Relaxed structures from a DFT study of these cases:
- MoO2Cl2 adsorbed on a full inhibitor layer of butylphosphonic acid (bound by BuPO3H2 → PC4H10O3* + H*; 2.8 per nm²) on wurtzite CoO(0001) with 5.7 bridging OH per nm² (a model of cobalt's native oxide)
- the reaction [C4H9O3P]H* + MoO2Cl2 → [C4H9O3P]MoOCl2(OH)* at a full inhibitor layer of butylphosphonic acid (bound by BuPO3H2 → PC4H10O3* + H*; 2.8 per nm²) on wurtzite CoO(0001) with 5.7 bridging OH per nm² (a model of cobalt's native oxide)
- the reaction O-H* + MoO2Cl2 → O-MoO2Cl* + HCl at a full inhibitor layer of butylphosphonic acid (bound by BuPO3H2 → PC4H10O3* + H*; 2.8 per nm²) on wurtzite CoO(0001) with 5.7 bridging OH per nm² (a model of cobalt's native oxide)
- the reaction MoO2Cl2 → MoO2Cl* + Cl* at a full inhibitor layer of butylphosphonic acid (bound by BuPO3H2 → PC4H10O3* + H*; 2.8 per nm²) on wurtzite CoO(0001) with 5.7 bridging OH per nm² (a model of cobalt's native oxide)
- MoO2Cl2 adsorbed on a full inhibitor layer of butylphosphonic acid (bound by BuPO3H2 → PC4H10O3* + H*; 2.8 per nm²), less one molecule per cell, on wurtzite CoO(0001) with 5.7 bridging OH per nm² (a model of cobalt's native oxide)
- the reaction MoO2Cl2 → MoO2Cl* + Cl* at a full inhibitor layer of butylphosphonic acid (bound by BuPO3H2 → PC4H10O3* + H*; 2.8 per nm²), less one molecule per cell, on wurtzite CoO(0001) with 5.7 bridging OH per nm² (a model of cobalt's native oxide)
- the reaction O-H* + MoO2Cl2 → O-MoO2Cl* + HCl at a full inhibitor layer of butylphosphonic acid (bound by BuPO3H2 → PC4H10O3* + H*; 2.8 per nm²), less one molecule per cell, on wurtzite CoO(0001) with 5.7 bridging OH per nm² (a model of cobalt's native oxide)
- the reaction [C4H9O3P]* + MoO2Cl2 → Cl* + [C4H9O3P]MoO2Cl* at a full inhibitor layer of butylphosphonic acid (bound by BuPO3H2 → PC4H10O3* + H*; 2.8 per nm²), less one molecule per cell, on wurtzite CoO(0001) with 5.7 bridging OH per nm² (a model of cobalt's native oxide)

They can include metastable forms and reference structures, such as a clean host or a free molecule. Learned potentials proposed many of the starting structures, and made any amorphous part.

A slab (C16Cl2Co48H60MoO70P4), relaxed in r2SCAN+rVV10 with the first 40 atoms held:
201
Lattice="12.7368 0 0 -6.3684 11.0304 0 0 0 27.5" pbc="T T F"
H 1.754 0.906 6
H 8.122 0.905 6.001
H 0.161 3.662 6
H 6.529 3.664 6.001
H -1.429 6.42 6.001
H 4.937 6.42 6
H -3.023 9.176 6.001
H 3.343 9.177 6.001
O 1.616 0.841 6.953
O 7.983 0.842 6.953
O 4.662 0.851 7.036
O 11.029 0.853 7.035
O 0.023 3.599 6.952
O 3.07 3.609 7.035
O 6.391 3.6 6.953
O 9.437 3.61 7.036
O -1.568 6.356 6.953
O 1.477 6.366 7.035
O 4.799 6.357 6.953
O 7.845 6.368 7.035
O -3.161 9.113 6.953
O -0.115 9.124 7.035
O 3.206 9.114 6.953
O 6.253 9.125 7.036
Co -0.131 1.685 7.573
Co 6.237 1.686 7.574
Co -1.722 4.443 7.574
Co 4.645 4.444 7.574
Co -3.314 7.199 7.574
Co 3.053 7.201 7.574
Co -4.906 9.958 7.574
Co 1.461 9.959 7.574
Co 3.227 1.888 7.74
Co 9.595 1.89 7.74
Co 1.635 4.645 7.739
Co 8.002 4.647 7.74
Co 0.044 7.403 7.741
Co 6.411 7.405 7.739
Co -1.549 10.16 7.74
Co 4.818 10.162 7.739
O -0.038 1.877 9.521
O 6.35 1.865 9.528
O -1.627 4.602 9.528
O -3.261 7.347 9.537
O 3.126 7.32 9.539
O -4.804 10.143 9.524
O 4.731 4.561 9.554
O 1.542 10.088 9.551
O 9.472 1.823 9.664
O 3.12 1.872 9.682
O 1.555 4.567 9.681
O 7.934 4.569 9.682
O -0.054 7.324 9.665
O 6.326 7.309 9.678
O -1.615 10.068 9.673
O 4.693 10.062 9.664
Co 1.509 0.934 10.242
Co 4.752 0.932 10.18
Co 11.117 0.924 10.18
Co -1.68 6.421 10.227
Co 4.696 6.389 10.235
Co -3.258 9.174 10.218
Co 6.351 9.191 10.204
Co 7.876 0.888 10.258
Co -0.075 3.691 10.293
Co 6.316 3.675 10.296
Co 9.553 3.679 10.307
Co 1.542 6.412 10.319
Co 7.933 6.406 10.342
Co 3.093 9.128 10.262
Co -0.017 9.157 10.327
Co 3.148 3.713 10.394
O 4.718 0.922 12.109
O 11.096 0.884 12.103
O 6.335 9.212 12.143
O 1.528 0.924 12.205
O 7.903 0.861 12.221
O 9.601 3.607 12.235
O -0.075 3.678 12.208
O 1.464 6.423 12.229
O 4.725 6.39 12.194
O -1.704 6.471 12.151
O 3.15 9.068 12.237
O -3.222 9.206 12.174
O 6.383 3.694 12.251
O 7.878 6.37 12.29
O -0.053 9.108 12.268
O 3.129 3.748 12.368
Co 6.317 1.832 12.8
Co 9.532 1.771 12.841
Co -0.074 1.862 12.776
Co 3.144 1.852 12.795
Co -3.267 7.377 12.832
Co 6.299 7.374 12.788
Co 1.564 10.028 12.826
Co -4.825 10.108 12.791
Co -1.628 10.129 12.808
Co 4.714 10.091 12.765
Co 4.789 4.594 12.947
Co 3.109 7.23 12.876
Co -1.652 4.648 13.036
Co -0.136 7.255 13.034
Co 8.028 4.511 13.081
Co 1.502 4.625 13.208
O -0.144 5.445 14.102
O 9.645 5.161 14.41
O 2.769 6.443 14.63
O 5.813 1.703 14.711
O -0.441 1.798 14.723
O 7.852 3.203 14.688
O 5.815 7.893 14.664
O 5.008 10.454 14.678
O 3.282 1.407 14.755
O 9.801 1.387 14.818
O -4.607 10.027 14.797
O 1.687 10.304 14.78
O -1.599 10.434 14.782
O 1.612 3.458 14.929
O 5.23 4.675 14.908
O -3.311 7.606 14.851
O -0.645 7.992 14.913
H 5.746 8.827 14.95
H 8.618 0.061 14.952
H 7.056 2.692 14.972
H 2.35 2.818 15.048
H -1.606 7.788 15.043
H -0.64 8.968 15.019
H -4.057 9.244 15.033
H -4.107 10.832 15.039
H 8.642 2.764 15.054
H 0.799 2.919 15.065
H 6.143 4.999 15.12
H -0.164 5.544 15.058
P 11.2 0.844 15.236
H 6.429 7.378 15.242
P 4.655 0.865 15.254
O 7.464 6.031 15.267
P 8.967 6.192 15.347
H 2.075 9.548 15.337
H 4.67 5.227 15.492
P 2.779 6.959 16.076
O 2.645 8.459 16.213
H 1.44 5.089 16.639
H 0.532 6.62 16.644
O 4.116 6.473 16.732
H 0.239 9.922 16.742
C 11.302 0.766 17.019
C 4.612 1.004 17.039
C -3.202 5.959 17.028
C 1.458 6.131 16.971
H 9.809 3.819 17.092
H -2.122 6.14 17.073
H 6.472 10.283 17.059
H 0.716 0.897 17.151
H 4.379 2.059 17.223
H 8.139 4.337 17.292
H 10.489 0.122 17.372
H 3.747 0.427 17.384
H 6.715 1.227 17.448
H 11.114 1.772 17.409
H -2.052 9.228 17.435
C -0.084 0.234 17.507
O 6.669 7.671 17.497
C 9.171 4.573 17.571
H -3.687 6.74 17.623
H 3.504 8.675 17.64
C -0.108 10.169 17.747
C 5.879 0.617 17.808
H -0.859 8.192 18.208
C -1.227 9.219 18.154
Mo 5.302 7.086 18.267
O 4.079 8.506 18.431
H 0.756 10.017 18.402
Cl 5.534 4.75 18.546
C 1.573 6.204 18.493
H 0.369 4.455 18.827
H 2.512 5.735 18.811
H 1.616 7.247 18.822
H 5.72 0.907 18.852
H -0.528 5.961 18.865
C -0.015 0.109 19.024
H -4.804 9.659 19.025
C 9.296 4.479 19.087
H -1.638 9.476 19.134
H 2.14 0.293 19.219
H 9.568 2.325 19.201
C 0.412 5.494 19.179
H 7.887 2.858 19.327
H -2.418 4.727 19.392
H 5.565 10.459 19.359
H -0.221 1.084 19.481
H 8.643 5.234 19.537
C -5.027 10.624 19.487
C 8.914 3.101 19.608
Cl 5.812 7.371 20.496
H -5 10.486 20.568
H 8.981 3.052 20.696
C 0.517 5.525 20.697
H 1.436 5.041 21.033
H 0.531 6.553 21.065
H -0.324 5.013 21.167

A slab (C12Cl2Co48H49MoO67P3), relaxed in r2SCAN+rVV10 with the first 40 atoms held:
182
Lattice="12.7368 0 0 -6.3684 11.0304 0 0 0 27.5" pbc="T T F"
H 1.754 0.906 6
H 8.122 0.905 6.001
H 0.161 3.662 6
H 6.529 3.664 6.001
H -1.429 6.42 6.001
H 4.937 6.42 6
H -3.023 9.176 6.001
H 3.343 9.177 6.001
O 1.616 0.841 6.953
O 7.983 0.842 6.953
O 4.662 0.851 7.036
O 11.029 0.853 7.035
O 0.023 3.599 6.952
O 3.07 3.609 7.035
O 6.391 3.6 6.953
O 9.437 3.61 7.036
O -1.568 6.356 6.953
O 1.477 6.366 7.035
O 4.799 6.357 6.953
O 7.845 6.368 7.035
O -3.161 9.113 6.953
O -0.115 9.124 7.035
O 3.206 9.114 6.953
O 6.253 9.125 7.036
Co -0.131 1.685 7.573
Co 6.237 1.686 7.574
Co -1.722 4.443 7.574
Co 4.645 4.444 7.574
Co -3.314 7.199 7.574
Co 3.053 7.201 7.574
Co -4.906 9.958 7.574
Co 1.461 9.959 7.574
Co 3.227 1.888 7.74
Co 9.595 1.89 7.74
Co 1.635 4.645 7.739
Co 8.002 4.647 7.74
Co 0.044 7.403 7.741
Co 6.411 7.405 7.739
Co -1.549 10.16 7.74
Co 4.818 10.162 7.739
O -0.027 1.866 9.545
O 6.326 1.873 9.538
O -1.618 4.553 9.549
O -3.23 7.345 9.523
O 3.118 7.34 9.528
O 1.539 10.135 9.53
O -4.81 10.155 9.531
O 4.74 4.564 9.551
O 3.099 1.846 9.68
O 9.469 1.823 9.664
O 7.914 4.536 9.691
O 1.555 4.551 9.697
O -0.053 7.325 9.671
O 6.301 7.334 9.666
O -1.657 10.09 9.663
O 4.713 10.083 9.661
Co 4.736 0.942 10.213
Co 11.111 0.936 10.207
Co -1.672 6.386 10.213
Co 4.682 6.394 10.213
Co 7.926 6.413 10.23
Co -3.277 9.169 10.222
Co -0.031 9.195 10.241
Co 3.088 9.167 10.208
Co 6.355 9.209 10.226
Co 1.506 0.924 10.311
Co 7.862 0.919 10.274
Co -0.059 3.66 10.343
Co 6.288 3.663 10.347
Co 9.542 3.657 10.332
Co 1.555 6.409 10.288
Co 3.173 3.681 10.367
O 4.692 0.912 12.138
O 11.06 0.904 12.127
O 7.883 0.903 12.229
O -1.65 6.37 12.155
O 1.504 6.414 12.234
O 4.688 6.414 12.157
O 7.863 6.407 12.166
O -3.239 9.133 12.169
O 3.129 9.144 12.158
O -0.056 9.197 12.189
O 6.367 9.229 12.168
O 1.526 0.91 12.29
O 9.561 3.612 12.287
O 0 3.671 12.331
O 3.189 3.679 12.332
O 6.293 3.669 12.331
Co 6.285 7.37 12.721
Co -3.248 7.296 12.801
Co -0.09 7.345 12.783
Co 3.136 7.326 12.835
Co -1.662 10.099 12.771
Co 1.551 10.084 12.808
Co 4.727 10.081 12.751
Co -0.101 1.804 12.877
Co 3.148 1.829 12.926
Co 6.283 1.807 12.878
Co 9.498 1.78 12.936
Co 7.947 4.574 12.863
Co -4.783 10.09 12.88
Co -1.604 4.587 12.993
Co 1.604 4.604 13.003
Co 4.734 4.661 13.088
O 6.029 1.238 14.729
O -0.695 1.584 14.725
O 8.397 4.812 14.741
O -3.337 7.147 14.742
O 2.829 7.284 14.681
O 6.13 7.585 14.695
O 4.902 10.182 14.705
O 9.578 1.03 14.765
O 3.483 1.401 14.814
O -0.338 7.618 14.76
O -4.481 9.676 14.839
O 1.635 9.877 14.803
O -1.781 10.167 14.765
O 1.878 4.825 14.92
O -1.819 5.141 14.872
O 4.783 5.345 14.892
H 5.63 6.752 14.978
H -0.831 8.424 15.01
H 5.629 8.356 15.024
H -4.624 8.729 15.03
H -3.51 9.796 14.977
H -0.811 6.842 15.121
H 2.116 9.065 15.056
H 2.179 10.662 15.056
P 10.989 0.575 15.23
P 4.73 0.611 15.264
P -3.203 5.701 15.279
H 1.638 3.964 15.421
H 5.246 4.698 15.478
H 0.571 2.17 15.639
H 2.124 2.081 15.818
H 6.413 2.719 15.76
H 7.249 4.006 15.786
O 1.34 2.61 16.057
Mo 2.827 6.161 16.094
O 6.462 3.591 16.187
H 7.33 6.465 16.907
H 6.923 0.146 16.998
C 4.822 0.623 17.046
C 11.036 0.558 17.014
O 1.515 6.682 16.992
C 9.376 5.758 17.059
H -1.351 2.68 17.228
H 12.039 0.221 17.298
H 4.854 1.681 17.33
Cl 4.425 7.467 17.276
H -4.232 7.708 17.293
H 3.887 0.215 17.444
H 9.698 2.212 17.363
Cl 3.448 4.32 17.42
H 9.219 4.728 17.391
H -0.472 9.818 17.412
H 3.971 10.815 17.356
H -2.409 6.088 17.487
C 8.225 6.672 17.504
C 10.717 1.917 17.642
C -0.328 10.89 17.579
H 7.656 1.791 18.691
H 6.082 5.311 18.767
H 7.55 4.356 18.863
C 7.872 6.509 18.982
C 6.321 0.129 19.057
H 6.024 2.296 19.093
C 10.859 1.888 19.159
C 6.793 1.554 19.319
C 7.059 5.25 19.253
H 7.295 7.382 19.3
H -0.863 1.563 19.412
H -1.477 4.002 19.402
H 0.721 10.455 19.39
H 10.181 1.132 19.572
H 9.559 3.568 19.603
H 8.793 6.512 19.578
H -0.943 10.94 19.649
C 10.583 3.241 19.798
H 6.9 5.101 20.323
H 7.09 1.692 20.36
H 10.714 3.205 20.88

A slab (C12Cl2Co48H49MoO67P3), relaxed in r2SCAN+rVV10 with the first 40 atoms held:
182
Lattice="12.7368 0 0 -6.3684 11.0304 0 0 0 27.5" pbc="T T F"
H 1.754 0.906 6
H 8.122 0.905 6.001
H 0.161 3.662 6
H 6.529 3.664 6.001
H -1.429 6.42 6.001
H 4.937 6.42 6
H -3.023 9.176 6.001
H 3.343 9.177 6.001
O 1.616 0.841 6.953
O 7.983 0.842 6.953
O 4.662 0.851 7.036
O 11.029 0.853 7.035
O 0.023 3.599 6.952
O 3.07 3.609 7.035
O 6.391 3.6 6.953
O 9.437 3.61 7.036
O -1.568 6.356 6.953
O 1.477 6.366 7.035
O 4.799 6.357 6.953
O 7.845 6.368 7.035
O -3.161 9.113 6.953
O -0.115 9.124 7.035
O 3.206 9.114 6.953
O 6.253 9.125 7.036
Co -0.131 1.685 7.573
Co 6.237 1.686 7.574
Co -1.722 4.443 7.574
Co 4.645 4.444 7.574
Co -3.314 7.199 7.574
Co 3.053 7.201 7.574
Co -4.906 9.958 7.574
Co 1.461 9.959 7.574
Co 3.227 1.888 7.74
Co 9.595 1.89 7.74
Co 1.635 4.645 7.739
Co 8.002 4.647 7.74
Co 0.044 7.403 7.741
Co 6.411 7.405 7.739
Co -1.549 10.16 7.74
Co 4.818 10.162 7.739
O -0.049 1.817 9.53
O 6.339 1.863 9.532
O -1.66 4.595 9.535
O 4.701 4.593 9.548
O 3.149 7.343 9.548
O -3.222 7.375 9.518
O -4.824 10.082 9.548
O 1.599 10.145 9.542
O 3.086 1.801 9.666
O 9.483 1.862 9.673
O 1.552 4.554 9.677
O 7.899 4.559 9.677
O -0.036 7.333 9.672
O 6.269 7.314 9.664
O -1.627 10.07 9.67
O 4.74 10.081 9.684
Co 4.746 0.928 10.186
Co -0.09 3.647 10.204
Co -1.674 6.423 10.21
Co 7.921 6.441 10.205
Co 0.021 9.203 10.239
Co 1.491 0.867 10.27
Co 7.894 0.937 10.288
Co 11.082 0.929 10.262
Co 3.159 3.645 10.313
Co 6.266 3.68 10.278
Co 1.576 6.415 10.27
Co 4.688 6.394 10.318
Co -3.252 9.173 10.267
Co 3.13 9.159 10.269
Co 6.342 9.152 10.313
Co 9.511 3.695 10.358
O 4.688 0.902 12.114
O 7.943 6.489 12.115
O 1.487 0.826 12.241
O 10.969 0.941 12.183
O -0.069 3.632 12.152
O 6.228 3.715 12.231
O 1.535 6.375 12.217
O -1.616 6.461 12.161
O -3.158 9.171 12.231
O 0.067 9.217 12.189
O 7.898 0.98 12.25
O 3.127 3.565 12.268
O 9.493 3.751 12.308
O 4.746 6.377 12.277
O 3.199 9.094 12.252
O 6.326 9.098 12.256
Co -0.103 1.794 12.787
Co 6.251 1.87 12.781
Co 1.531 4.509 12.825
Co -1.61 4.626 12.805
Co -0.012 7.37 12.795
Co -1.554 10.114 12.772
Co 4.758 10.126 12.821
Co 1.663 10.158 12.782
Co 3.101 1.726 12.897
Co 7.808 4.682 12.916
Co -3.201 7.324 12.861
Co 3.172 7.275 12.937
Co -4.819 10.004 12.857
Co 4.644 4.578 13.027
Co 9.469 1.928 13.093
Co 6.401 7.255 13.053
O 8.021 3.089 14.4
O 7.222 5.8 14.559
O -0.396 1.885 14.708
O 5.711 1.877 14.717
O -1.147 5.086 14.716
O 2.625 6.821 14.668
O -0.364 7.772 14.739
O 5.38 7.931 14.681
O -1.139 10.415 14.726
O 5.248 10.48 14.716
O 3.321 1.056 14.781
O 1.436 4.341 14.799
O -3.509 7.342 14.825
O -4.535 9.852 14.85
O 1.747 10.292 14.793
O 9.885 1.246 14.929
H 7.243 2.72 14.863
O 4.218 4.746 14.916
H 8.696 0.028 15.044
H 8.55 3.641 15.05
H -0.789 8.614 14.989
H 5.38 8.876 14.978
H -4.034 9.025 15.039
H 1.519 3.439 15.145
H -0.372 4.597 15.058
H 0.84 10.457 15.103
H -3.978 10.638 15.062
P 4.768 0.778 15.24
H -0.814 7.027 15.17
P 11.343 0.862 15.276
H -1.995 4.95 15.267
H 4.546 3.975 15.396
H 5.082 7.363 15.414
P 8.424 6.169 15.464
O 9.3 4.933 15.68
Mo 2.519 5.674 16.009
O 1.119 6.142 16.819
H 7.104 7.506 16.942
C 4.876 0.761 17.026
H 6.908 1.481 17.043
C 11.525 0.895 17.056
H -0.658 2.975 17.1
C 7.837 6.703 17.071
H -0.216 0.508 17.293
H 10.359 2.695 17.309
H 0.412 10.769 17.255
H 4.39 1.675 17.377
Cl 2.831 3.677 17.353
H 6.364 5.154 17.354
Cl 4.079 6.824 17.355
H -2.084 10.947 17.396
H 10.791 0.211 17.496
C 6.32 0.695 17.531
C 11.35 2.32 17.59
H -4.037 7.13 17.595
H 7.979 4.725 17.91
C 7.248 5.54 17.874
C 6.422 0.879 19.041
H 8.369 1.824 19.023
C -1.205 2.433 19.097
H -0.715 4.541 19.085
H 8.428 0.073 19.242
H 5.88 1.787 19.323
H 10.307 4.205 19.337
C 6.865 5.939 19.293
H 6.193 6.802 19.258
H -0.197 2.098 19.364
H 5.92 0.047 19.546
C 7.87 0.976 19.501
H 5.28 4.486 19.521
H 10.834 1.757 19.605
C -1.418 3.863 19.575
H 7.764 6.263 19.83
C 6.192 4.796 20.038
H 6.857 3.929 20.102
H 7.941 1.114 20.581
H -1.278 3.955 20.653
H 5.92 5.082 21.055

A slab (C12Cl2Co48H49MoO67P3), relaxed in r2SCAN+rVV10 with the first 40 atoms held:
182
Lattice="12.7368 0 0 -6.3684 11.0304 0 0 0 27.5" pbc="T T F"
H 1.754 0.906 6
H 8.122 0.905 6.001
H 0.161 3.662 6
H 6.529 3.664 6.001
H -1.429 6.42 6.001
H 4.937 6.42 6
H -3.023 9.176 6.001
H 3.343 9.177 6.001
O 1.616 0.841 6.953
O 7.983 0.842 6.953
O 4.662 0.851 7.036
O 11.029 0.853 7.035
O 0.023 3.599 6.952
O 3.07 3.609 7.035
O 6.391 3.6 6.953
O 9.437 3.61 7.036
O -1.568 6.356 6.953
O 1.477 6.366 7.035
O 4.799 6.357 6.953
O 7.845 6.368 7.035
O -3.161 9.113 6.953
O -0.115 9.124 7.035
O 3.206 9.114 6.953
O 6.253 9.125 7.036
Co -0.131 1.685 7.573
Co 6.237 1.686 7.574
Co -1.722 4.443 7.574
Co 4.645 4.444 7.574
Co -3.314 7.199 7.574
Co 3.053 7.201 7.574
Co -4.906 9.958 7.574
Co 1.461 9.959 7.574
Co 3.227 1.888 7.74
Co 9.595 1.89 7.74
Co 1.635 4.645 7.739
Co 8.002 4.647 7.74
Co 0.044 7.403 7.741
Co 6.411 7.405 7.739
Co -1.549 10.16 7.74
Co 4.818 10.162 7.739
O -0.023 1.853 9.522
O 6.342 1.87 9.53
O -1.633 4.608 9.524
O 4.748 4.605 9.544
O -3.269 7.328 9.539
O 3.145 7.35 9.547
O -4.834 10.083 9.542
O 1.555 10.125 9.548
O 3.119 1.803 9.665
O 9.483 1.825 9.662
O 1.539 4.58 9.667
O 7.902 4.595 9.69
O -0.037 7.343 9.683
O 6.294 7.325 9.676
O -1.636 10.056 9.673
O 4.74 10.062 9.678
Co 1.508 0.874 10.233
Co 4.767 0.911 10.201
Co 11.118 0.918 10.193
Co -0.08 3.671 10.239
Co 3.167 3.677 10.243
Co -1.678 6.432 10.222
Co -3.267 9.147 10.238
Co 7.877 0.917 10.274
Co 6.292 3.673 10.301
Co 9.528 3.687 10.258
Co 1.574 6.429 10.293
Co 4.698 6.414 10.305
Co -0.007 9.197 10.305
Co 3.108 9.171 10.256
Co 6.344 9.157 10.339
Co 7.89 6.447 10.352
O 4.755 0.897 12.127
O 11.103 0.933 12.117
O 1.54 0.83 12.2
O 7.934 0.953 12.232
O 3.132 3.639 12.175
O -0.043 3.673 12.188
O 9.553 3.662 12.203
O -1.645 6.443 12.165
O 1.553 6.39 12.245
O -3.192 9.124 12.192
O 3.152 9.178 12.23
O 6.346 3.658 12.271
O 4.714 6.4 12.26
O 7.794 6.449 12.298
O 6.322 9.128 12.285
O 0.009 9.196 12.276
Co -0.014 1.822 12.769
Co 3.138 1.786 12.762
Co -0.041 7.342 12.826
Co -1.619 10.096 12.821
Co 4.74 10.14 12.807
Co 6.316 1.833 12.882
Co 9.557 1.856 12.876
Co 1.578 4.544 12.886
Co -1.606 4.614 12.865
Co 7.969 4.586 12.855
Co -3.272 7.3 12.856
Co 3.141 7.336 12.885
Co -4.786 10.029 12.853
Co 1.603 10.148 12.885
Co 4.734 4.565 12.963
Co 6.212 7.328 13.159
O 6.011 5.599 14.606
O 3.477 1.728 14.715
O -0.362 1.953 14.694
O 3.897 4.315 14.723
O 5.128 10.598 14.698
O 6.01 1.407 14.789
O 9.872 1.474 14.8
O 1.061 4.247 14.81
O 8.42 4.697 14.8
O -1.801 4.994 14.783
H 6.952 5.334 14.827
O -3.323 7.032 14.785
O -0.108 7.102 14.815
O -4.429 9.877 14.825
O -1.883 10.428 14.751
H 3.664 3.361 14.876
O 1.567 10.555 14.857
H 7.185 0.154 15.008
H 0.491 3.462 14.993
H -0.592 6.261 15.005
O 6.222 8.254 15.014
H -3.447 9.925 14.968
H 8.716 0.088 15.052
Cl 2.992 7.334 15.128
H 5.796 9.15 15.054
P 4.64 0.856 15.247
P 11.286 1.004 15.231
H 0.792 7.042 15.189
H -4.759 9.027 15.167
P -3.141 5.587 15.284
H 1.744 4.31 15.499
H 5.85 7.729 15.756
H 8.802 2.302 16.219
Mo 4.944 5.144 16.264
O 6.008 4.002 16.904
C 4.565 0.865 17.027
C 11.388 0.993 17.013
H 7.615 2.875 16.994
O 5.327 6.638 17.01
H 0.788 1.291 17.094
O 8.425 2.36 17.109
C -3.091 5.588 17.072
H -6.062 10.639 17.17
H 3.594 0.439 17.301
H 4.551 1.915 17.332
H 7.65 6.398 17.299
H 10.619 0.311 17.389
H 6.668 0.523 17.362
H 11.103 1.994 17.355
H 9.462 4.553 17.376
H -2.068 5.844 17.365
H -0.683 10.09 17.379
C 0.043 0.612 17.524
Cl 3.004 4.55 17.472
H -3.799 7.577 17.458
C 5.713 0.106 17.697
C 8.649 6.553 17.716
C 0.126 0.656 19.046
C 5.652 0.195 19.221
H 2.242 1.1 19.199
C 8.57 6.398 19.234
H -4.5 10.402 19.214
H 8.485 4.217 19.309
H 6.912 5.007 19.289
H -0.188 1.646 19.394
H 6.822 2.009 19.388
H 5.082 2.294 19.431
H 5.779 10.972 19.467
C 1.528 0.354 19.557
H 7.988 7.233 19.636
H 0.052 10.564 19.633
H -1.679 10.837 19.573
C 5.871 1.608 19.749
C 7.932 5.085 19.674
H -3.161 6.49 19.66
H 1.566 0.356 20.648
H 5.891 1.622 20.84
H 7.887 5.015 20.762

A slab (C12Cl2Co48H49MoO67P3), relaxed in r2SCAN+rVV10 with the first 40 atoms held:
182
Lattice="12.7368 0 0 -6.3684 11.0304 0 0 0 27.5" pbc="T T F"
H 1.754 0.906 6
H 8.122 0.905 6.001
H 0.161 3.662 6
H 6.529 3.664 6.001
H -1.429 6.42 6.001
H 4.937 6.42 6
H -3.023 9.176 6.001
H 3.343 9.177 6.001
O 1.616 0.841 6.953
O 7.983 0.842 6.953
O 4.662 0.851 7.036
O 11.029 0.853 7.035
O 0.023 3.599 6.952
O 3.07 3.609 7.035
O 6.391 3.6 6.953
O 9.437 3.61 7.036
O -1.568 6.356 6.953
O 1.477 6.366 7.035
O 4.799 6.357 6.953
O 7.845 6.368 7.035
O -3.161 9.113 6.953
O -0.115 9.124 7.035
O 3.206 9.114 6.953
O 6.253 9.125 7.036
Co -0.131 1.685 7.573
Co 6.237 1.686 7.574
Co -1.722 4.443 7.574
Co 4.645 4.444 7.574
Co -3.314 7.199 7.574
Co 3.053 7.201 7.574
Co -4.906 9.958 7.574
Co 1.461 9.959 7.574
Co 3.227 1.888 7.74
Co 9.595 1.89 7.74
Co 1.635 4.645 7.739
Co 8.002 4.647 7.74
Co 0.044 7.403 7.741
Co 6.411 7.405 7.739
Co -1.549 10.16 7.74
Co 4.818 10.162 7.739
O -0.05 1.811 9.532
O 6.339 1.856 9.536
O -1.659 4.58 9.54
O 4.706 4.581 9.548
O 3.15 7.337 9.544
O -3.207 7.368 9.513
O -4.828 10.08 9.549
O 1.598 10.141 9.544
O 3.082 1.795 9.668
O 9.482 1.852 9.674
O 1.548 4.548 9.678
O 7.899 4.539 9.675
O -0.03 7.326 9.671
O 6.273 7.301 9.661
O -1.624 10.07 9.669
O 4.747 10.073 9.688
Co 4.743 0.927 10.191
Co -0.088 3.636 10.217
Co -1.663 6.41 10.208
Co 7.931 6.426 10.176
Co 0.02 9.196 10.238
Co 1.486 0.863 10.279
Co 7.892 0.93 10.295
Co 11.083 0.924 10.264
Co 3.157 3.64 10.31
Co 6.266 3.669 10.289
Co 1.582 6.41 10.275
Co 4.686 6.385 10.313
Co 6.348 9.137 10.317
Co -3.251 9.169 10.252
Co 3.13 9.151 10.265
Co 9.511 3.681 10.364
O 4.691 0.911 12.12
O 7.975 6.462 12.082
O 10.976 0.952 12.187
O -0.064 3.623 12.17
O 6.231 3.714 12.248
O -1.599 6.448 12.16
O 1.554 6.379 12.217
O 3.188 9.097 12.246
O -3.17 9.172 12.212
O 0.053 9.21 12.188
O 1.477 0.835 12.253
O 7.898 0.98 12.261
O 3.128 3.571 12.265
O 9.494 3.738 12.318
O 4.736 6.38 12.262
O 6.335 9.064 12.263
Co -0.107 1.795 12.838
Co 6.254 1.869 12.804
Co 1.533 4.516 12.828
Co -1.608 4.617 12.808
Co -3.185 7.325 12.834
Co 0.006 7.361 12.798
Co -1.568 10.114 12.759
Co 4.761 10.12 12.767
Co 1.649 10.151 12.779
Co 3.099 1.735 12.892
Co 7.817 4.683 12.919
Co -4.827 10.005 12.851
Co 4.641 4.587 13.023
Co 6.426 7.206 13.033
Co 3.19 7.29 12.993
Co 9.47 1.92 13.109
O 8.023 3.133 14.432
O 7.221 5.913 14.541
O 5.127 7.889 14.54
O 5.754 1.833 14.749
O -1.169 5.062 14.73
O 2.526 6.809 14.682
O -0.378 7.768 14.739
O -1.193 10.393 14.716
O 5.255 10.449 14.659
O 3.326 1.102 14.785
O -0.444 1.866 14.765
O 1.433 4.306 14.803
O -3.469 7.394 14.802
O -4.507 9.876 14.834
O 1.721 10.24 14.791
O 9.849 1.182 14.937
H 7.255 2.738 14.893
O 4.215 4.794 14.91
H 5.209 8.819 14.873
H -0.823 8.607 14.969
H -3.977 9.064 15.012
H -3.976 10.678 15.05
H 2.304 11.005 15.047
H 1.532 3.404 15.144
H 8.533 3.699 15.083
H -0.415 4.554 15.087
H 0.82 10.399 15.116
P 4.762 0.766 15.246
H -0.833 7.025 15.166
P 11.309 0.8 15.278
H -2.018 4.962 15.279
H 4.944 7.311 15.303
H 4.554 4.041 15.411
P 8.427 6.261 15.457
O 9.26 5.006 15.706
Mo 2.47 5.659 16.02
O 1.064 6.082 16.844
H 7.092 7.656 16.861
C 4.847 0.695 17.03
C 7.819 6.855 17.036
H -5.904 10.409 17.003
C 11.479 0.672 17.055
H 6.991 0.954 17.096
H 0.856 1.084 17.139
H 0.103 10.305 17.222
Cl 2.895 3.676 17.349
H 6.334 5.325 17.344
Cl 4.001 6.878 17.341
H 4.559 1.681 17.405
H 4.392 10.95 17.398
H -2.285 11.02 17.374
C 0.162 0.312 17.491
C 6.233 0.297 17.541
H 11.17 1.633 17.481
H -4.063 7.299 17.56
C 7.207 5.726 17.869
H 7.933 4.912 17.951
H -4.307 9.943 18.95
C 0.291 0.163 19.002
C 6.342 0.377 19.059
H 2.398 0.64 19.129
H 8.488 0.668 19.133
H 6.138 7.051 19.184
C 6.792 6.177 19.264
H 1.622 10.01 19.253
H 5.978 10.407 19.347
H 6.092 1.394 19.38
C -4.651 10.868 19.423
H -0.034 1.09 19.486
H 5.165 4.772 19.495
H -0.777 10.749 19.509
C 1.364 11.029 19.551
H 7.682 6.502 19.816
C 6.076 5.068 20.021
H 6.714 4.185 20.114
H -4.568 10.738 20.503
H 7.801 0.056 20.638
H 5.796 5.383 21.028
